r²SCAN on HSE06 geometries predicts that a substitutional Be dopant neighboring a substitutional N dopant in diamond (carbon) (charge 0, spin 1/2, about Cs symmetry, nucleus: C with 3 C at 1.50 to 1.53 Å and 1 Be at 1.64 Å, 2.7 Å from the atom with the most spin, mean of 2 alike) (remark: in a test radical the isotropic part was over 25% off the all-electron value) has a carbon-13 contact hyperfine coupling of 20.4 MHz and an axial component b of the carbon-13 hyperfine tensor (A∥ = a + 2b) of 8.96 MHz.
hybrid DFT (HSE06) predicts that a Zn dopant on a Si site in 3C-carborundum in F-43m (3C polytype, charge +1, spin 3/2, about Td symmetry, nucleus: C with 3 Si at 1.87 Å and 1 Zn at 2.07 Å, with the most spin, mean of 4 alike) has a carbon-13 contact hyperfine coupling of 11.9 MHz, an axial component b of the carbon-13 hyperfine tensor (A∥ = a + 2b) of 12.7 MHz, a net unpaired spin inside the atomic Voronoi polyhedron of 0.438 electrons, a net s-electron spin within the atom's projector augmented-wave sphere of 0.013 electrons and a l = 1 component of the spin population in the atom's PAW sphere of 0.242 electrons.